First-principles data

compound	symmetry	system	functional	a_iso(¹⁷O) [MHz]	anisotropic part b of the ¹⁷O hyperfine interaction (A∥ = a_iso + 2b) [MHz]	nuclear quadrupole coupling constant of ¹⁷O [MHz]	∫(ρ↑ − ρ↓) dV over the atom's Voronoi cell [electrons]
monoclinic HfO2	P21/c	Al on Hf's site next to Ta on Hf's site, charge -1, spin 1/2, about C1 symmetry, nucleus: O with 1 Al at 2.10 Å, 2 Hf at 2.15 to 2.36 Å and 1 Ta at 2.23 Å, 2.23 Å from the atom with the most spin	DD-PBE0 on HSE06 geometries	0.36	-3.50	1.66	0.031